- Ba₁₅MgZr₁₂Ti₄O₄₈ (space group Cm): r²SCANh calculated band gap in the presence of spin-orbit coupling 4.06 eV, theoretical density 6.03 g/cm^3, decomposition energy (negative if stable) 34 meV per atom